We ran WC on Al2SiSe (space group I-42d) and found that its stiffness matrix element C33 is 93.48 GPa, its stiffness matrix element C44 is 39.14 GPa, its VRH Poisson's ratio is 0.289, its polycrystalline longitudinal sound velocity is 6.062 km/s, its shear sound speed (polycrystalline) is 3.303 km/s and its Θ_D (elastic) is 381.5 K.
We ran HSE on Se incorporated on the S sublattice (4-fold site) in AgAlS2 (silver aluminum sulfide) (space group P3m1) (doped with 25% selenium) and found that its calculated maximum gap around the Fermi energy is 2.151 eV and its calculated HOMO-LUMO energy gap ΔE_HL is 2.151 eV. When undoped AgAlS2 (chalcopyrite, I-42d) is measured, the band gap is 3.13 eV.
When Mg incorporated on the Zn sublattice (site 2 of 2) in CaZn (space group P6_3/mmc) (1 in every 16 substituted) is calculated with optPBE-vdW, the substitutional energy is 0.7 eV.
We ran r²SCAN on A15 V3Ge and found that its N(E) within ~0.4 eV of E_F is 1.199 states/eV per atom.
We ran LDA on As incorporated on the Se sublattice in CdHg3SeTe3 (space group R3m) (1 in every 4 substituted) (remark: doubtful: it includes the strain energy of another functional's geometry) and found that its substitutional energy is 0.9 eV.
When SrIn5 (10-10) (space group P6/mmm) (film thickness 13.4 Å) is calculated with HSE, the N(E) within ~0.2 eV of E_F is 0.566 states/eV per atom.
We ran HSE on ScRhSi3 (100) (space group Cmmm) (film thickness 7.8 Å) and found that its N(E) within ~0.2 eV of E_F is 0.338 states/eV per atom.
We ran HSE on Au2CuSn4 (110) (space group C2/m) (film thickness 3.9 Å) (remark: doubtful) and found that its N(E) within ~0.2 eV of E_F is 0.453 states/eV per atom.
We ran HSE on Ca2MnO3 (space group Immm) and found that its incompressibility is 127 GPa.
When Al5As3Sb2 (010) (space group Cm) (film thickness 4.2 Å) is calculated with r²SCAN, the surface energy per unit area is 0.6 J m⁻².
When Ti incorporated on the Ag sublattice in 3R-silver gallium oxide (1 in every 7 substituted) is calculated with r²SCAN, the a-axis length is 2.994 Å, the unit-cell edge length c is 18.69 Å, the average bond length at the dopant site (2 nearest neighbors) is 1.974 Å and the per-atom volume change ΔV/V_0 is 0.504 %.
When WMo2ReSe8 (space group Pm) is calculated with rev-vdW-DF2 (remark: doubtful: it includes the strain energy of another functional's geometry), the ΔH_f is -0.5 eV per atom.
When a neutral W-on-Ir antisite (site 3 of 3) in WIr2Co (space group Amm2) (32-atom supercell, referenced to the pure elements) is calculated with GGA-PBEsol, the formation energy is 0.9 eV.
When Sc2Zr3Zn2 (space group R3m) is calculated with r²SCAN, the N(E) within ~0.4 eV of E_F is 0.663 states/eV per atom.
When a neutral Sc vacancy (3-fold site) in Sc4P3Te (space group P63/mmc) (48-atom cell, from the pure elements) is calculated with PET-MAD-S 1.6 (machine-learned potential), the formation energy is 2.9 eV.
When the neutral Se vacancy (site 2 of 2) in HfSn3S6Se2 (space group Pm) (supercell size: 24 atoms) is calculated with rVV10 (remark: doubtful), the total magnetization of the cell is 0.188 μB and the maximum local spin moment is 0.031 μB.
When a free-standing 2D crystal of CuI (copper(I) iodide) (space group P-3m1) (3 layers thick) is calculated with LDA, the conduction-band effective mass is 0.23 m0.
When Ta3B2 (space group P4/mbm) is calculated with optB88-vdW, the N(E) within ~0.4 eV of E_F is 0.291 states/eV per atom.
When Cl substituting for Te in CuSbTe (space group P213) (1 in 8) is calculated with r²SCAN, the N(E) within ~0.4 eV of E_F is 0.494 states/eV per atom.
When Pt4Si (space group P4/nmm) is calculated with GGA-PBEsol, the ΔH_f is -0.5 eV per atom.
We ran PET-OMat-S (machine-learned potential) on V2Mo3Cr4 (space group P-3m1) (remark: without LO-TO splitting) and found that its highest-frequency Γ mode without LO–TO splitting is 281 1/cm.
We ran MS0 on a neutral Ga-on-P antisite (site 7 of 7) in In3Ga4P7 (space group R3m) (42-atom supercell, referenced to the pure elements) (remark: doubtful: it includes the strain energy of another functional's geometry) and found that its formation energy is 2.5 eV.
We ran r²SCAN on La3Ir3Ga2 (010) (space group Cmcm) (film thickness 11.8 Å) and found that its work function φ is 2.9 eV.
When MgHg3Te4 (space group R3m) is calculated with HSE, the calculated smallest direct gap is 0.392 eV.
When Cd4SSe2Te (space group Amm2) is calculated with Stillinger-Weber (force field), the Hill shear modulus is 29.08 GPa, the isotropic Young's modulus in the Voigt–Reuss–Hill (VRH) scheme is 73.50 GPa, the VRH Poisson's ratio is 0.264, the polycrystalline longitudinal sound velocity is 4.021 km/s, the shear sound speed (polycrystalline) is 2.278 km/s and the Θ_D (elastic) is 247.1 K.
We ran WC on Pt2Sn3 (space group P6_3/mmc) and found that its N(E) within ~0.4 eV of E_F is 0.340 states/eV per atom.
We ran r²SCAN on La2GaN3 (001) (space group C2/c) (film thickness 5.9 Å) and found that its VBM depth below vacuum is 3.8 eV.
We ran mBEEF on neutral interstitial H in Ag3GaAl2 (space group Pmmn) (supercell size: 24 atoms) and found that its N(E) within ~0.4 eV of E_F is 0.219 states/eV per atom.
We ran SevenNet-0 (machine-learned potential) on Na2ThAg2Se4 (space group C2/m) and found that its incompressibility is 26 GPa.
When Br incorporated on the P sublattice in chalcopyrite-type zinc tin phosphide (doped with 5% bromine) is calculated with DD-r2SCANH, the calculated maximum gap around the Fermi energy is 1.120 eV and the calculated HOMO-LUMO energy gap ΔE_HL is 1.120 eV. In experiments on undoped ZnSnP2 (I-42d), the band gap is 1.66 eV (298 K, direct).
We ran r²SCAN on Be2Zn3SSe4 (space group Cm) and found that its calculated energy gap is 2.8 eV.
When CoPtNiCuAl4 (space group I4mm) is calculated with r²SCAN, the cell volume per atom is 13 Å3/atom.